First-principles data

We ran PBEsol ΔSCF on r²SCAN+rVV10 geometries on a surface N atom (bonded to 3 Si; 1.2 Å below the surface's top heavy atom; one of 3 alike) of NH$_{2}$- and NH-covered beta-phase Si$_{3}$N$_{4}$(0001) (6.0 and 6.0 per nm², respectively) (remark: its lab check passed, but had no case like this) and found that its N 1s binding energy (referenced to the vacuum level, calibrated to one measured line) is 400.74 eV and its XPS chemical shift of N 1s from the substrate component is 0.19 eV.

When an O atom (bonded to 3 Ga; 2.92 Å from the defect) (the lower in coupling of 2 such) at an O vacancy holding two H (charge +2; as one H on metal and a hydroxyl; the missing O was bonded to 1 In and 2 Ga; nearest metals Ga at 1.8 Å, In at 2.1 Å, Ga at 2.2 Å, In at 3.3 Å and Ga at 3.6 Å) in amorphous In-Ga oxide (In:Ga = 1:2) is calculated with DFT-r2SCAN (remark: such values missed their lab check; a learned potential made the glass; the structure isn't a minimum in HSE06), the ¹⁷O quadrupole coupling constant (C_Q) is 6.17 MHz and the quadrupolar asymmetry parameter η$_{Q}$ is 0.25.

We ran DFT-r2SCAN on polar orthorhombic (Pca21) Hf$_{0.5}$Zr$_{0.5}$O$_{2}$ with Ti on 6.25% of the cation sites (one Hf$_{15}$Zr$_{15}$Ti$_{2}$O$_{64}$ quasi-random supercell as a single-domain (001) film, equibiaxial strain of -1%, Voigt axes set with 1 on the long axis and 3 on the polarization vector counted from the fluorite structure) (remark: not checked against measurements) and found that its effective d$_{33}$ of a film clamped by its substrate, along the film normal is -3.22 pm/V.

When the reaction AlF2I* → AlF2* + I* on Al-terminated Al3Ta(110) is calculated with rev-vdW-DF2 (remark: this method puts whole depositions too far uphill), the ΔE$_{rxn}$ (species adsorbed separately) is 0.52 eV.

When substitutional F on the O site in amorphous In-Zn-O (In:Zn = 1:3) is calculated with DD-PBE0 (remark: a learned potential made the glass; not checked against measurements; some sites trap no further electrons; some of its traps are shallow in r2SCAN, and may ionise in a larger cell), the standard deviation among sites of the thermodynamic charge transition level (+1/-1) is 0.49 eV.

When cyclo[CH2CH2CHCHCH] adsorbed on Al-terminated γ-TiAl(110) is calculated with optB88-vdW//rev-vdW-DF2 (remark: the same calculation in rev-vdW-DF2 missed its lab check), the formation energy relative to CH$_{4}$(g) and H$_{2}$(g) is 4.71 eV.

When La on Hf's site in a stack of monoclinic HfO2(010) between TiN(001) electrodes (2.8 Å from the electrode's outer plane at interface 1, at a site bonded to 7 O, 9.4×10¹³ per cm²) is calculated with LAK (remark: one site in one model; only its sign was checked against measurements), the change in electron barrier height, ΔΦ$_{B}$,n (positive = higher EWF) is 0.25 eV.

When an N atom (in C9H24HfN3; bonded to 2 C and Hf) of the adsorbed product of the step Hf(NEtMe)4 → Hf(NEtMe)3* + NEtMe* on bare Ge(100) slab with p(2×2) dimer buckling (surface coverage 0.78 nm⁻²) is calculated with PBEsol ΔSCF on r²SCAN+rVV10 geometries (remark: its lab check passed, but had no case like this; the product may have lower forms), the N 1s core-level binding energy (CLBE, from the surface's pre-adsorption vacuum level, aligned to one measured peak) is 403.18 eV.

When the reaction [C12H28NSi]* + Hf(NMe2)4 → NMe2* + [C12H28NSi]Hf(NMe2)3* (Hf(NMe2)4 = tetrakis(dimethylamido)hafnium) at a full inhibitor layer of (dimethylamino)dimethyl(octyl)silane (bound by SiMe2(nOct)(NMe2) → SiC12H28N* + ½ H2; 1.3 per nm²) on bare copper(111) (1.48 nm² supercell) is calculated with r²SCAN+rVV10 (remark: an unconfirmed saddle), the shorter reacting Hf–N bond distance at the saddle point is 2.29 Å, the TS Hf···N distance, longer reacting contact is 2.68 Å and the interatomic distance between the reacting nitrogen and copper atoms at the transition state is 2.48 Å.

When a surface Ni atom (bonded to 6 Al and 4 Ni, and to C of the adsorbate; 0.1 Å below the adsorbate-free surface's top heavy atom) beside intact adsorbed CF3COOH on clean NiAl(110) surface (surface coverage 1.08 nm⁻²) is calculated with PBEsol ΔSCF on r²SCAN+rVV10 geometries (remark: its lab check passed, but had no case like this), the Ni 2p3/2 core-level binding energy relative to E$_{F}$ (calibrated against one experimental peak) is 853.04 eV and the XPS chemical shift of Ni 2p3/2 from the substrate component is 0.17 eV.

When lithium interstitial in amorphous In$_{2}$O$_{3}$ (E$_{F}$ at midgap) is calculated with r²SCAN+rVV10 on r²SCAN geometries (remark: not checked against measurements; a learned potential made the glass), the equilibrium charge state is 1 e.

When Sn substituting for Sc in cubic Sc$_{2}$O$_{3}$ (lattice site of multiplicity 8 and Wyckoff letter a, bonded to 6 O, bond lengths averaging 2.12 Å) is calculated with DFT-r2SCAN, the nearest-neighbour Sn–O distance, charge state +1 is 2.07 Å, the magnitude of the Sn displacement from its lattice site for defect charge +1 is 0.00 Å, the nearest-neighbour Sn–O distance, charge state -1 is 2.32 Å and the magnitude of the Sn displacement from its lattice site for defect charge -1 is 0.27 Å.

When the elementary step cyclo[CH(O)CHCHCHCHCH]* → cyclo[CCHCH(O)CHCHCH]* + H* on the Ru(0001) surface is calculated with RPBE//rev-vdW-DF2 (remark: not checked against measurements), the ΔE$_{rxn}$ (species adsorbed separately) is 0.39 eV.

We ran RPBE + Boltzmann transport with electron-phonon scattering on Heusler Ru$_{2}$NbAl (remark: the same calculation in r2SCAN missed its lab check on Hall coefficients for a constant mean free path; it has a gap, or nearly one, in some functional, so may be no metal; may not be converged) and found that its normal Hall coefficient at 295 K (low field, negative for n-type conduction) is -7.00 ×10⁻¹⁰ m³/C and its lattice-scattering-limited Hall mobility at 295 K is 19 cm²/(V s).

We ran PBEsol on r²SCAN+rVV10 geometries on ferroelectric orthorhombic (Pca2_1) Hf$_{0.5}$Zr$_{0.5}$O$_{2}$(001) sandwiched between short-circuited Si-terminated CoSi$_{2}$(001) electrodes (monodomain ordered-alloy film 12 cation layers thick, fluorite-type CoSi$_{2}$ strained into registry with it, atomically sharp interfaces, cubic fluorite taken as zero polarization) (remark: the same calculation in r2SCAN+rVV10 missed its lab check; the electrode is strained by up to 5.1%; includes any change in the interface's bonding) and found that its change in the interfacial barrier E$_{C}$ − E$_{F}$ on ferroelectric switching (P away from minus toward the electrode) is 0.01 eV.

When gaseous GaMe3(SMe2)⁺ (doublet, cation of: (dimethyl sulfide)trimethylgallium) is calculated with ωB97X-D3(BJ), the shortest Ga–C bond length (central atom to ligand) is 1.946 Å, the maximum centre-to-ligand Ga–C distance is 2.412 Å, the distance between Ga and S is 2.408 Å, the minimum C-Ga-C angle is 98 deg, the maximum C–Ga–C valence angle is 141 deg and the θ$_{min}$(C–Ga–S) is 94 deg.